First-principles data

h-boron nitride, (Vac_{B}–O_{N}) defect complex, at the measured lattice, charge 0, spin 1, about C2v symmetry, nucleus: B with 3 N at 1.40 to 1.46 Å, 1.4 Å from the atom with the most spin, mean of 2 alike
functional: HSE
remark: in a test radical the isotropic part was over 25% off the all-electron value
isotropic hyperfine parameter a for ¹¹B: -6.36 MHz
b(¹¹B) (A∥ = a + 2b): 3.60 MHz